First-principles data

We ran PBEsol on rhombohedral Zr3O2 (space group R-3c) and found that its density of states within about 0.2 eV of the Fermi level is 0.241 states/eV per atom, its shear modulus (Hill average) is 109.8 GPa, its Young's modulus (Hill average) is 277.0 GPa, its elastic constant C11 is 344.5 GPa, its elastic constant C12 is 92.94 GPa and its elastic constant C13 is 145.0 GPa. We ran r2SCAN on monoclinic Mo2Ru3Ni (space group Cm) and found that its volume is 13.8 Å³ per atom. When a tungsten-for-tantalum substitution in tetragonal Ta2VRh (space group P42/mmc) (sublattice concentration 1/16) is calculated with r2SCAN+SOC, the density of states within about 0.4 eV of the Fermi level is 0.839 states/eV per atom. When a cubic CaMgAgGa(110) slab (space group F-43m) (7.3 Å slab) is calculated with r2SCAN, the work function is 3.54 eV.